Simulation summary

formula & symmetry & method & result \\
\hline
LiOsO$_4$ & P2/c, #13 & r2SCAN & bare conduction-electron plasma energy E$_p$ 2.03 eV; lowest unscreened intraband plasma energy over electric-field directions 0.76 eV; lowest plasmon energy 1.73 eV; optical transparency window width ΔE above the plasmon 0.78 eV; solar absorptivity of the opaque material 68 %; VLT (10 nm film) 84 % \\
Mg$_5$AuIn$_2$ & Pbam, #55 & r2SCAN & bare conduction-electron plasma energy E$_p$ 5.92 eV; lowest unscreened intraband plasma energy over electric-field directions 5.56 eV; lowest plasmon energy 11.25 eV; localized surface plasmon resonance quality factor −ε$_1$/ε$_2$ at 633 nm 1.4; solar absorptivity of the opaque material 18 %; VLT (10 nm film) 17 % \\
Pt9ZnIn2 & P4/mmm & r2SCAN & bare conduction-electron plasma energy E$_p$ 4.98 eV; lowest unscreened intraband plasma energy over electric-field directions 4.46 eV; lowest plasmon energy 23.03 eV; solar absorptivity of the opaque material 36 %; VLT (10 nm film) 13 %; hyperbolic bandwidth 0.00 eV \\
Sc$_5$SbSe$_5$ & C2/m, #12 & r2SCAN & bare conduction-electron plasma energy E$_p$ 3.31 eV; lowest unscreened intraband plasma energy over electric-field directions 2.90 eV; lowest plasmon energy 17.72 eV; solar absorptivity of the opaque material 66 %; VLT (10 nm film) 58 %; hyperbolic bandwidth 0.00 eV \\
ScTiCu$_4$GaAl & P4/mmm, #123 & r2SCAN & bare conduction-electron plasma energy E$_p$ 4.32 eV; lowest plasmon energy 14.89 eV; solar absorptivity of the opaque material 49 %; VLT (10 nm film) 37 %; hyperbolic bandwidth 0.00 eV; avg. Im ε$_{inter}$ for λ from 800 to 2500 nm 22 \\
Pd2AgSb2 & C2/m & r2SCAN & bare conduction-electron plasma energy E$_p$ 5.03 eV; lowest unscreened intraband plasma energy over electric-field directions 4.22 eV; lowest plasmon energy 13.24 eV; localized surface plasmon resonance quality factor −ε$_1$/ε$_2$ at 633 nm 0.75; solar absorptivity of the opaque material 33 %; VLT (10 nm film) 29 % \\
Sr2Rh4GaGe3 & P-4m2 & r2SCAN & bare conduction-electron plasma energy E$_p$ 4.06 eV; lowest unscreened intraband plasma energy over electric-field directions 3.03 eV; lowest plasmon energy 13.63 eV; localized surface plasmon resonance quality factor −ε$_1$/ε$_2$ at 633 nm 0.42; solar absorptivity of the opaque material 38 %; VLT (10 nm film) 32 % \\
CuZr2S4 & Fd-3m & r2SCAN & bare conduction-electron plasma energy E$_p$ 3.20 eV; lowest plasmon energy 19.60 eV; solar absorptivity of the opaque material 65 %; VLT (10 nm film) 39 %; avg. Im ε$_{inter}$ for λ from 800 to 2500 nm 1.8 \\
Sc$_2$Ru$_2$Si$_2$C & C2/m, #12 & r2SCAN & bare conduction-electron plasma energy E$_p$ 3.06 eV; lowest unscreened intraband plasma energy over electric-field directions 2.66 eV; lowest plasmon energy 18.92 eV; solar absorptivity of the opaque material 49 %; VLT (10 nm film) 26 %; hyperbolic bandwidth 0.00 eV \\
Y$_4$Cu$_2$Ga$_5$ & P2/m, #10 & r2SCAN & bare conduction-electron plasma energy E$_p$ 4.23 eV; lowest unscreened intraband plasma energy over electric-field directions 3.14 eV; lowest plasmon energy 13.98 eV; localized surface plasmon resonance quality factor −ε$_1$/ε$_2$ at 633 nm 0.23; solar absorptivity of the opaque material 38 %; VLT (10 nm film) 28 % \\
TaCo$_5$ & Cmmm, #65 & r2SCAN & bare conduction-electron plasma energy E$_p$ 3.96 eV; lowest unscreened intraband plasma energy over electric-field directions 2.91 eV; lowest plasmon energy 16.16 eV; solar absorptivity of the opaque material 39 %; VLT (10 nm film) 12 %; hyperbolic bandwidth 0.00 eV \\
SrCu4Si2 & I4/mcm & r2SCAN & bare conduction-electron plasma energy E$_p$ 5.00 eV; lowest unscreened intraband plasma energy over electric-field directions 4.74 eV; lowest plasmon energy 14.53 eV; solar absorptivity of the opaque material 46 %; VLT (10 nm film) 38 %; hyperbolic bandwidth 0.00 eV \\
ZrAu$_4$Zn$_3$ & R-3m, #166 & r2SCAN & bare conduction-electron plasma energy E$_p$ 5.56 eV; lowest unscreened intraband plasma energy over electric-field directions 5.37 eV; lowest plasmon energy 12.18 eV; localized surface plasmon resonance quality factor −ε$_1$/ε$_2$ at 633 nm 0.53; solar absorptivity of the opaque material 32 %; VLT (10 nm film) 29 % \\
Pt5ZnTe & P4/mmm & r2SCAN & bare conduction-electron plasma energy E$_p$ 2.55 eV; lowest unscreened intraband plasma energy over electric-field directions 2.41 eV; lowest plasmon energy 22.96 eV; localized surface plasmon resonance quality factor −ε$_1$/ε$_2$ at 633 nm 0.50; solar absorptivity of the opaque material 31 %; VLT (10 nm film) 15 % \\
BaMg$_3$Ag$_2$ & P6/mmm, #191 & r2SCAN & bare conduction-electron plasma energy E$_p$ 4.05 eV; lowest unscreened intraband plasma energy over electric-field directions 3.17 eV; lowest plasmon energy 8.51 eV; localized surface plasmon resonance quality factor −ε$_1$/ε$_2$ at 633 nm 1.2; solar absorptivity of the opaque material 25 %; VLT (10 nm film) 35 % \\
Ca3Ni7In2 & R-3m & r2SCAN & bare conduction-electron plasma energy E$_p$ 2.99 eV; lowest unscreened intraband plasma energy over electric-field directions 2.43 eV; lowest plasmon energy 8.77 eV; localized surface plasmon resonance quality factor −ε$_1$/ε$_2$ at 633 nm 0.44; solar absorptivity of the opaque material 39 %; VLT (10 nm film) 34 % \\
ZrCoRhAl & F-43m & r2SCAN & bare conduction-electron plasma energy E$_p$ 3.35 eV; lowest plasmon energy 15.62 eV; solar absorptivity of the opaque material 52 %; VLT (10 nm film) 23 %; avg. Im ε$_{inter}$ for λ from 800 to 2500 nm 20 \\
ZrTi$_4$Ni & P4/mmm, #123 & r2SCAN & bare conduction-electron plasma energy E$_p$ 3.60 eV; lowest unscreened intraband plasma energy over electric-field directions 3.14 eV; lowest plasmon energy 16.70 eV; localized surface plasmon resonance quality factor −ε$_1$/ε$_2$ at 633 nm 0.45; solar absorptivity of the opaque material 37 %; VLT (10 nm film) 26 % \\
La$_2$Pd$_3$Au & Fmmm, #69 & r2SCAN & bare conduction-electron plasma energy E$_p$ 3.59 eV; lowest unscreened intraband plasma energy over electric-field directions 3.15 eV; lowest plasmon energy 10.00 eV; solar absorptivity of the opaque material 48 %; VLT (10 nm film) 28 %; hyperbolic bandwidth 0.00 eV \\
CrMnCoSi & F-43m, #216 & r2SCAN & bare conduction-electron plasma energy E$_p$ 1.75 eV; lowest plasmon energy 20.11 eV; solar absorptivity of the opaque material 52 %; VLT (10 nm film) 22 %; avg. Im ε$_{inter}$ for λ from 800 to 2500 nm 15 \\
Au$_8$Si & I4/mmm, #139 & r2SCAN & bare conduction-electron plasma energy E$_p$ 6.35 eV; lowest unscreened intraband plasma energy over electric-field directions 6.13 eV; localized surface plasmon resonance quality factor −ε$_1$/ε$_2$ at 633 nm 1.6; solar absorptivity of the opaque material 25 %; VLT (10 nm film) 40 %; hyperbolic bandwidth 0.00 eV \\
Ca$_5$MgIn$_6$ & Immm, #71 & r2SCAN & bare conduction-electron plasma energy E$_p$ 4.40 eV; lowest unscreened intraband plasma energy over electric-field directions 3.52 eV; lowest plasmon energy 11.11 eV; localized surface plasmon resonance quality factor −ε$_1$/ε$_2$ at 633 nm 0.92; solar absorptivity of the opaque material 31 %; VLT (10 nm film) 34 % \\
ZrRhZn & P-62m, #189 & r2SCAN & bare conduction-electron plasma energy E$_p$ 3.12 eV; lowest unscreened intraband plasma energy over electric-field directions 2.83 eV; lowest plasmon energy 13.76 eV; solar absorptivity of the opaque material 41 %; VLT (10 nm film) 22 %; hyperbolic bandwidth 0.00 eV \\
Ca$_2$Pt$_6$P & C2/m, #12 & r2SCAN & bare conduction-electron plasma energy E$_p$ 4.10 eV; lowest unscreened intraband plasma energy over electric-field directions 3.51 eV; localized surface plasmon resonance quality factor −ε$_1$/ε$_2$ at 633 nm 0.38; solar absorptivity of the opaque material 40 %; VLT (10 nm film) 27 %; hyperbolic bandwidth 0.00 eV \\